Computed values

the Ni adatom on Ni/Si-terminated δ-Ni2Si(101), ideal cut, lowest-energy termination by r²SCAN (remark: not checked against measurements; may include the magnetism of the slab's underside; uses lower magnetic states in which it wasn't relaxed) => effective formation energy E_f,eff at T = 300 °C, referenced to the stoichiometric bulk 0.64 eV
MoSi₂ (I4/mmm, no. 139), V_{Si} center by r²SCAN (remark: this method missed its lab check on diffusion in compounds; may not be converged with the cell's size) => effective defect formation energy in the stoichiometric compound at 300 °C 2.39 eV